DFT results

Compound; System; Theory; Remark; m*_opt ∥ c (undoped host, rigid bands, same n) [m₀]; Rigid-band optical mass m*_opt perpendicular to c of the undoped crystal at matched electron density [m₀]
Ge-substituted InGaZnO4 (R3m, 11.1% of the Zn sublattice, 1.4×10²¹ cm⁻³); layered Ga/Zn ordering, periodically repeated neutral impurities, r2SCAN lattice of the pure host crystal, spin-orbit coupling not included; TASK on r2SCAN geometries; the same calculation in HSE06 missed its lab check; 1.08; 0.531
Hf-substituted InGaZnO4 (R3m, 11.1% of the Ga sublattice, 1.4×10²¹ cm⁻³); layered Ga/Zn ordering, periodically repeated neutral impurities, r2SCAN lattice of the pure host crystal, spin-orbit coupling not included; LAK on r2SCAN geometries; the same calculation in HSE06 missed its lab check; 0.518; 0.444
GaN (P63mc) at a doping level of 1.2×10²¹ cm⁻³ (2.78% substitution of N by Te); non-SOC calculation, ordered array of neutral impurities, host at its undoped r2SCAN lattice constants; HSE06 on r2SCAN geometries; this method missed its lab check; 0.413; 0.465
InGaZnO4 (R3m) with W on 25% of the In sites (3.1×10²¹ cm⁻³); crystal with Ga and Zn in separate layers, periodic array of neutral dopants, at the undoped r2SCAN lattice, no spin-orbit coupling; TASK on r2SCAN geometries; "the same calculation in HSE06 missed its lab check; dopant states pin the Fermi level, so the carrier count is an estimate"; 0.317; 0.318